Computed values

GGA-PBEsol run on B1 indium(III) nitride(110) surface, 6.6 Å thick layer finished: average nearest-neighbor distance ⟨dNN⟩ = 2.214 Å, extent of the slab's atomic coordinates along the surface normal = 4.825 Å, shortest interatomic distance d_min = 2.184 Å
r²SCAN run on Nb2CS2, P_S in a sheet, 7.14% P substitution (remark: doubtful) finished: work function Φ = 5.78 eV
GGA-PBEsol run on monoclinic magnesium zinc oxide Mg5ZnO6(100) surface (C2/m, monoclinic), 12.8 Å thick layer (remark: doubtful: it includes the strain energy of another functional's geometry) finished: γ_surf = 1.06 J m⁻²
rev-vdW-DF2 run on WMo3SeSTe6 (Pm) finished: density = 7.801 g/cm^3, average nearest-neighbor distance ⟨dNN⟩ = 2.605 Å, lattice parameter along the a axis = 5.979 Å, unit-cell edge length b = 3.460 Å, c-axis length = 13.87 Å, β angle of the conventional unit cell = 90.05 degrees